Crystal; Space group; Case; Method; Remark; Result
MgLuCu3Ag; R3m, No. 160; using the MgScCu3Ag cell parameters; GGA-PBEsol; -; electronic density of states near the Fermi level (within about 0.2 eV) 0.502 states/eV per atom
Mn2Ge; P63/mmc; -; HSE; "doubtful; without LO-TO splitting"; highest optical phonon frequency at Γ 222 1/cm